Calculated properties

Task: estimate the transition-state theory on optB88-vdW//r²SCAN+rVV10 result for the reaction RuCpEt(CO)2 → Ru(C5H5)Et(CO)* + CO (RuCpEt(CO)2 = dicarbonyl(cyclopentadienyl)(ethyl)ruthenium) on Si(100)-(2×1), with one H on each dimer atom (1.18 nm² cell, gas at 10 Pa) (remark: r2SCAN+rVV10 missed its lab check on sticking probabilities; a lower path may exist; with estimated vibrations).
Answer: lg(k/s⁻¹) for the reaction starting from the adsorbed state, 250 °C -7.4